crystal	symmetry	case	theory	surface energy per unit area [J/m^2]
Na2ReBr6	P-31m	(10-11) surface	r²SCAN+rVV10	0.2
Co$_7$Ge$_8$NbTe$_8$(001) slab	P1	NSP calculation	DFT-r2SCAN	0.6
Cu$_2$ZnGeTeS$_3$(010) slab	Cm	-	DFT-r2SCAN	0.5
TiW$_2$Re(011) slab	Immm	-	DFT-PBEsol	3.6